Calculated properties

HSE06 with spin–orbit coupling predicts that VAgTeO6 (P-31c, No. 163) has a undoped carriers of each sign (600 K) of 7.6e+15 per cm³ and a undoped carriers of each sign (900 K) of 5.2e+17 per cm³.

r2SCAN with spin–orbit coupling predicts that terbium mononitride (TbN) (Fm-3m, No. 225) (remark: The undoped crystal's own electrons and holes change the coefficient by 10 μV/K or more up to 10¹⁹ per cm³ at 600 K and up to 10²⁰ at 900 K, and the second set's often at heavier doping and lower temperature too. Those values, of which some even have their sign reversed, hang on the gap, and on giving electrons and holes the same relaxation time. r2SCAN usually makes a gap too narrow. In the DFT code and without spin-orbit coupling, HSE06 gives these bands a gap of 0.79 eV) has a undoped carriers of each sign (300 K) of 3.4e+16 per cm³, a undoped carriers of each sign (600 K) of 2.2e+18 per cm³ and a undoped carriers of each sign (900 K) of 1.2e+19 per cm³.

r2SCAN with spin–orbit coupling gives arsenopyrite-type RuAsS (remark: The undoped crystal's own electrons and holes change the coefficient by 10 μV/K or more up to 10¹⁹ per cm³ at 900 K, and the second set's often at heavier doping and lower temperature too. Those values hang on the gap, and on giving electrons and holes the same relaxation time. r2SCAN usually makes a gap too narrow. HSE06 gives these bands a gap of 1.51 eV) a undoped carriers of each sign (600 K) of 2.1e+16 per cm³ and a undoped carriers of each sign (900 K) of 1.3e+18 per cm³.

r2SCAN with spin–orbit coupling gives CuBaP (P6_3/mmc, No. 194) (remark: The undoped crystal's own electrons and holes change the coefficient by 10 μV/K or more up to 10²⁰ per cm³ at 300 K, up to 10²¹ at 600 K and up to 10²¹ at 900 K, and the second set's often at heavier doping and lower temperature too. Those values, of which some even have their sign reversed, hang on the overlap, and on giving electrons and holes the same relaxation time. r2SCAN can close a real gap. HSE06 gives these bands no gap) a undoped carriers of each sign (300 K) of 2.7e+20 per cm³, a undoped carriers of each sign (600 K) of 3.1e+20 per cm³ and a undoped carriers of each sign (900 K) of 3.7e+20 per cm³.

r2SCAN with spin–orbit coupling predicts that SnAu2CaS4 (I222, No. 23) has a undoped carriers of each sign (900 K) of 1.4e+16 per cm³.

HSE06 with spin–orbit coupling predicts that BaMg2Ge2 (I4/mmm) has a undoped carriers of each sign (300 K) of 3.6e+20 per cm³, a undoped carriers of each sign (600 K) of 4e+20 per cm³ and a undoped carriers of each sign (900 K) of 4.9e+20 per cm³.

r2SCAN with spin–orbit coupling predicts that RhSbP (P2_1/c, No. 14) (remark: The undoped crystal's own electrons and holes change the coefficient by 10 μV/K or more up to 10¹⁸ per cm³ at 600 K and up to 10¹⁹ at 900 K, and the second set's often at heavier doping and lower temperature too. Those values hang on the gap, and on giving electrons and holes the same relaxation time. r2SCAN usually makes a gap too narrow. HSE06 gives these bands a gap of 0.71 eV) has a undoped carriers of each sign (300 K) of 1.6e+15 per cm³, a undoped carriers of each sign (600 K) of 8.8e+17 per cm³ and a undoped carriers of each sign (900 K) of 1.1e+19 per cm³.

HSE06 with spin–orbit coupling predicts that Y4C7 (P2_1/c, No. 14) has a undoped carriers of each sign (600 K) of 1.2e+15 per cm³ and a undoped carriers of each sign (900 K) of 1.3e+17 per cm³.

HSE06 with spin–orbit coupling gives NaCuTe (P4/nmm) a undoped carriers of each sign (900 K) of 1.9e+15 per cm³.

r2SCAN with spin–orbit coupling gives ScAgSe2 (P-3m1, No. 164) (remark: The undoped crystal's own electrons and holes change the coefficient by 10 μV/K or more up to 10¹⁸ per cm³ at 900 K, and the second set's often at heavier doping and lower temperature too. Those values hang on the gap, and on giving electrons and holes the same relaxation time. r2SCAN usually makes a gap too narrow. HSE06 gives these bands a gap of 1.38 eV) a undoped carriers of each sign (600 K) of 1.2e+16 per cm³ and a undoped carriers of each sign (900 K) of 4.8e+17 per cm³.

HSE06 with spin–orbit coupling predicts that Pd3Ga7 (Im-3m) has a undoped carriers of each sign (300 K) of 2.7e+21 per cm³, a undoped carriers of each sign (600 K) of 2.7e+21 per cm³ and a undoped carriers of each sign (900 K) of 2.7e+21 per cm³.

r2SCAN with spin–orbit coupling gives ScPdLaSe3 (P2_1/m, No. 11) (remark: The undoped crystal's own electrons and holes change the coefficient by 10 μV/K or more up to 10²⁰ per cm³ at 300 K, up to 10²⁰ at 600 K and up to 10²⁰ at 900 K, and the second set's often at heavier doping and lower temperature too. Those values, of which some even have their sign reversed, hang on the overlap, and on giving electrons and holes the same relaxation time. r2SCAN can close a real gap. HSE06 gives these bands a gap of 0.21 eV) a undoped carriers of each sign (300 K) of 3.1e+19 per cm³, a undoped carriers of each sign (600 K) of 6.2e+19 per cm³ and a undoped carriers of each sign (900 K) of 1.1e+20 per cm³.

HSE06 with spin–orbit coupling gives PdTl2Se2 (Pbam, No. 55) a undoped carriers of each sign (300 K) of 1.5e+18 per cm³, a undoped carriers of each sign (600 K) of 1.7e+19 per cm³ and a undoped carriers of each sign (900 K) of 5.4e+19 per cm³.

r2SCAN with spin–orbit coupling gives YCu4In (F-43m) (remark: The undoped crystal's own electrons and holes change the coefficient by 10 μV/K or more up to 10²⁰ per cm³ at 300 K, up to 10²¹ at 600 K and up to 10²¹ at 900 K, and the second set's often at heavier doping and lower temperature too. Those values hang on the overlap, and on giving electrons and holes the same relaxation time. r2SCAN can close a real gap. HSE06 gives these bands no gap) a undoped carriers of each sign (300 K) of 6.3e+19 per cm³, a undoped carriers of each sign (600 K) of 9.6e+19 per cm³ and a undoped carriers of each sign (900 K) of 1.6e+20 per cm³.

HSE06 with spin–orbit coupling gives HgCu2GeSe2S2 (Fmm2, No. 42) a undoped carriers of each sign (600 K) of 6.9e+15 per cm³ and a undoped carriers of each sign (900 K) of 2.1e+17 per cm³.

r2SCAN with spin–orbit coupling predicts that rhodium trifluoride (RhF3) (R-3c, No. 167) (remark: The undoped crystal's own electrons and holes change the coefficient by 10 μV/K or more up to 10¹⁸ per cm³ at 900 K, and the second set's often at heavier doping and lower temperature too. Those values hang on the gap, and on giving electrons and holes the same relaxation time. r2SCAN usually makes a gap too narrow. HSE06 gives these bands a gap of 3.12 eV) has a undoped carriers of each sign (900 K) of 4.4e+17 per cm³.